First-principles data

Ba$_2$Pd$_4$AuBi$_3$ (No. 115), on the lattice of Ba2Pd4AuSb3; DFT-r2SCAN; density of electronic states g(E) within roughly 0.2 eV on either side of the Fermi level: 0.446 states/eV per atom